reaction Ru(cymene)(tmm)(g) + 28 O3(g) → Ru(s) + 14 CO2(g) + 10 H2(g) + 28 O2(g), cymene: p-cymene, tmm: trimethylenemethane
functional: CCSD(T) with measured sublimation enthalpies
reaction enthalpy at 298 K: -100.42 eV

reaction MoHCp(CO)3(g) + 3/4 CH3OH(g) → Mo(s) + CpH(g) + 3/8 CH2CHCCH(g) + 3/2 CO2(g) + 3/4 HCHO(g)
functional: ωB97M-V with measured sublimation enthalpies
remark: this method missed its lab check
reaction enthalpy at 298 K: 0.21 eV